Task: estimate the rev-vdW-DF2 result for cyclo-C(CH<sub>2</sub>CH<sub>3</sub>)CH<sub>2</sub>CH<sub>2</sub>CHCH adsorbed on Rh(111).
Answer: shortest bond from adsorbate C to surface Rh 2.10 Å and longest C-C bond length within the adsorbate 1.54 Å

Q: What does r2SCAN+rVV10 give for Nb- and N-doped o-HfO<sub>2</sub> (Pca2₁), Nb on 12.5% of cation sites and N on 6.25% of anion sites (no applied stress, one quasirandom Hf<sub>28</sub>Nb<sub>4</sub>O<sub>60</sub>N<sub>4</sub> supercell, single-domain homogeneous reversal by way of the T phase (P4_2/nmc)) (remark: the tetragonal structure is distorted)?
A: The mean travel of the anions relative to the cations is 0.573 Å and the effective charge of an anion over its travel is -1.96 e.

Task: estimate the ωB97M-V//ωB97X-D3(BJ) result for the gas-phase dissociation RuOF → RuO + F (remark: not checked against measurements; a ground state's spin is unsure).
Answer: bond dissociation energy at 0 K 4.80 eV

Q: What does PBEsol (partly with r2SCAN force constants) + T-matrix and Boltzmann transport give for I on Si's site in diamond cubic Si (space group Fd-3m) (charge +1, no free-carrier scattering, 1e20 defects/cm³) (remark: the same calculation in r2SCAN missed its lab check on dopants that give free carriers; rough, as its electronic state depends on the k-points)?
A: The mean phonon-defect scattering rate (1 THz) is 1.4 ns⁻¹, the mean phonon-defect scattering rate (1.5 THz) is 24 ns⁻¹, the mean phonon-defect scattering rate (2 THz) is 560 ns⁻¹, the mean phonon-defect scattering rate (3 THz) is 130 ns⁻¹, the mean phonon-defect scattering rate (4 THz) is 150 ns⁻¹ and the mean phonon-defect scattering rate (6 THz) is 120 ns⁻¹.

Task: estimate the r2SCAN meta-GGA result for an In atom (bonded to 5 O; 3.65 Å from the defect) at interstitial H (charge +1; as a hydroxyl; nearest metals In at 2.6 Å, Ga at 2.7 Å, Zn at 2.7 Å, Zn at 2.8 Å and Ga at 3.0 Å) in amorphous InGaZnO4 (remark: not checked against measurements; a learned potential made the glass; without the cell's charged background, about 0.2 eV higher per unit of positive charge; with the core hole its sign may differ).
Answer: initial-state In 1s binding-energy shift (relative to its element's mean in the defect-free film) -0.01 eV and initial-state In 1s binding-energy shift (relative to the same atom without the defect) 0.06 eV

Q: What does LAK on r2SCAN geometries give for an In atom (bonded to 5 O; 3.96 Å from the defect) at an O vacancy holding one H (charge -1; as H on metal; the missing O was bonded to 2 In and 1 Ga; nearest metals In at 1.9 Å, In at 2.1 Å, Ga at 2.9 Å, In at 3.1 Å and Ga at 3.2 Å) in amorphous InGaZnO_x (In/Ga/Zn molar ratio 4/2/3) (remark: such values missed their lab check, which had only other elements; a learned potential made the glass; it may ionize in a larger cell; metals trap two of the electrons, and in HSE06 such forms are almost never as stable as charge +1; includes a lasting rearrangement of the glass; the sign means little, as η is near 1)?
A: The quadrupole coupling C_Q of ¹¹⁵In is 151 MHz.

Task: estimate the PBE0-D3(BJ) result for the gas-phase reaction Rh(iPr-amd)(C2H4)2 + H2 → RhH(C2H4)2 + HiPr-amd (iPr-amd: N,N'-diisopropylacetamidinato) (remark: not checked against measurements).
Answer: reaction enthalpy at 298 K 74.5 kJ/mol and reaction entropy at 298 K and 1 bar 98 J/(mol K)

Task: estimate the r2SCAN+rVV10 result for a free-standing (111) film of 8 cation layers cut from cubic P-43m ZrO2 (bare, held to its symmetry) (remark: not checked against measurements; keeps its phase only while its symmetry is held; the k-mesh can miss a band edge).
Answer: electron affinity (from the bulk band edge, face with the higher vacuum level) 3.03 eV and electron affinity (from the bulk band edge, face with the lower vacuum level) 2.94 eV

Task: estimate the DD-PBE0 on HSE06 geometries result for the hydrogen–hydrogen complex (H<sub>i</sub>–H<sub>i</sub>) in monoclinic HfO<sub>2</sub> (space group P2<sub>1</sub>/c) (charge +1, spin 1/2, about C1 symmetry, nucleus: H with 1 O at 0.98 Å and 1 Hf at 2.37 Å, part of the defect, 3.11 Å from the atom with the most spin) (remark: this charge is never the stable one).
Answer: isotropic ¹H hyperfine coupling a 0.42 MHz, axial ¹H hyperfine coupling b (A∥ = a + 2b) 1.19 MHz and net spin on the atom (in its Voronoi cell) 0.003 electrons

Q: What does ωB97M(2)//PBE0-D3(BJ) give for the gas-phase reaction In(OtBu) → In(OH) + Me2C=CH2 (remark: not checked against measurements)?
A: The reaction enthalpy at 298 K is 62.6 kJ/mol.

Q: What does optB88-vdW//rev-vdW-DF2 give for the reaction (CH3)2NNH2(g) → N2(g) + 2 CH4(g) (remark: not checked against measurements)?
A: The electronic reaction energy is -1.83 eV, the reaction free energy with each gas at 1 bar (200 °C) is -3.38 eV, the reaction free energy with each gas at 1 bar (300 °C) is -3.66 eV and the reaction free energy with each gas at 1 bar (400 °C) is -3.94 eV.

Q: What does r2SCAN+rVV10 give for an N atom (in C2H6N; bonded to 2 C, and to 2 Pt of the surface) of the adsorbed product of the step SiMe3(NMe2) → SiMe3* + NMe2* on bare Pt(111) (coverage 0.94 per nm²) (remark: the program warned about the relaxation's electronic state; the product may have lower forms)?
A: The bond length N-C is 1.47 Å, the shortest bond length N-Pt (to the surface) is 2.09 Å, the longest bond length N-Pt (to the surface) is 2.13 Å and the height above the adsorbate-free surface's top heavy atom is 1.7 Å.